DFT results

amorphous InGaZnO4 with 6.9 OH per nm², surface Zn atom (bonded to 4 O; 2.6 Å below the adsorbate-free surface's top heavy atom) beside the adsorbed product of the step O-H* + O-Mg(C5H5)* → (O)2Mg* + CpH (earlier: MgCp2 binds at O-H and loses Cp as CpH), coverage 0.86 per nm²
functional: r2SCAN+rVV10
remark: one small patch, and a learned potential made the glass; the surface is metastable, as it has a lower form; the product may have lower forms
smallest bonded Zn–O distance: 1.93 Å
d<sub>max</sub>(Zn–O): 2.06 Å